Calculated properties

According to HSE06, Hg2 Mg2 S3 Se1 in #156 (lattice parameters set to Mg2Cd2S3Se values) has a wavenumber of the lowest-lying optical phonon at the Brillouin zone centre (negative if imaginary) of 23.41 cm-1.

At the PET-OMAD-S (machine-learned potential) level, In4AlP4As in Imm2 (+3% biaxial strain in the (010) plane) shows a wavenumber of the lowest-lying optical phonon at the Brillouin zone centre (negative if imaginary) of 49.83 cm-1.